Al3 Cr4 Mg4 S16 Sb1 (P2/m) (element: Sb) was studied in r2SCAN, harmonic, where its square root of the one-axis MSD of antimony atoms at 298 K calculated with the r²SCAN functional equals 0.091 angstrom.